Simulation summary

amorphous form of HfOF2, reaction Hf* + 4 F* + 4 Al(CH3)3(g) → Hf vacancy + Hf(CH3)4(g) + 4 AlF(CH3)2(g) at a top Hf atom (originally bonded to 6 F), periodic surface cell, 1.39 nm² in area | r2SCAN+rVV10 (remark: this method missed its lab check on which materials etch; one site of one small amorphous model) | energy of the overall reaction per atom removed: 4.12 eV